Calculated properties

We ran hybrid DFT (HSE06) on Ga2AlNAs2 (P3m1) (in the unit cell of Ga2AlNP2) and found that its calculated band gap is 0.00 eV.

When MgVCo4Ga2 (P4/mmm) is calculated with LAK (remark: doubtful), the density of states within about 0.2 eV of the Fermi level is 0.638 states/eV per atom, the spin polarisation near the Fermi level is 22.02 % and the largest spin moment on one atom is 0.785 μB.

We ran HLE16 on half-Heusler TiNiGe (F-43m) and found that its calculated smallest direct gap is 0.948 eV.

When schneiderhöhnite (Fe4As5O13) is calculated with mBEEF (remark: not the ground state), the largest spin moment on one atom is 4.131 μB.